- amorphous oxide of In and Ga in the atomic ratio 3:1, O atom (bonded to 2 In and 1 Ga; 2.21 Å from the defect) at an O vacancy holding two H (charge +2; as one H on metal and a hydroxyl; the missing O was bonded to 2 In and 2 Ga; nearest metals Ga at 1.8 Å, In at 2.4 Å, Ga at 2.4 Å, In at 2.4 Å and Ga at 3.4 Å): DFT-r2SCAN (remark: not checked against measurements; a learned potential made the glass; without the cell's charged background, about 0.2 eV higher per unit of positive charge; with the core hole its sign may differ) initial-state contribution to the O 1s binding energy shift from the average over O atoms in the defect-free film 0.17 eV, initial-state O 1s core-level binding energy shift relative to the same atom in the defect-free structure 0.48 eV
- gas-phase dissociative electron attachment e⁻ + ZrCl2(OMe)2 → ZrCl2(OMe) + OCH3⁻: CCSD(T)//ωB97X-D3(BJ) (remark: not checked against measurements) thermochemical threshold at 0 K 3.50 eV